[r2SCAN+rVV10] Pt3Rh4Se13 (platinum rhodium selenide) [P3]: ρ = 8.38 g/cm³, cohesive energy = 4.27 eV per atom, DOS at EF = 0.329 per eV per atom